Calculated properties

TiCoSi (space group #189), Ag substituting for Co, 1 in 9 | SevenNet-l3i5 (machine-learned potential) | substitutional energy: 1.54 eV
Zr5Al2Sb (space group #69), Pb substituting for Sb, 1 in 4 | HSE06 hybrid DFT | DOS near EF (about ±0.4 eV): 0.800 states/eV per atom
MnPt8 (space group #139) | DFT (PBEsol) | enthalpy of formation: -0.16 eV/atom
Be3Zn3SiGe5As12 (space group C2) | HSE06 hybrid DFT (remark: doubtful: it includes the strain energy of another functional's geometry) | mixing energy relative to BeZnSi2As4 and BeZnGe2As4 in the C2 structure: 0.958 meV atom⁻¹
AuO (space group #14), (110) slab, 14.0 Å film | HSE06 hybrid DFT | calculated direct band gap: 0.933 eV
Pd5Te (space group #12) | DFT (PBEsol) (remark: doubtful: the average over energy may be far from the value at the Fermi level itself, and can even change the other way) | DOS near EF (about ±0.4 eV): 0.797 states/eV per atom
Sc6Zn5Sn, (010) surface slab, about 7 Å thick ({110} on the underlying cubic axes) | HISS+SOC | WF: 3.98 eV
Hf2TaTiO8 (space group #21) | r2SCAN meta-GGA | cell parameter a: 5.594 angstrom | b: 10.19 angstrom | unit-cell edge length c: 5.589 angstrom | mass density: 7.440 g/cm3 | avg. NN distance rNN: 2.005 angstrom | mean interatomic distance between hafnium and its 6 nearest neighbouring atoms: 2.065 angstrom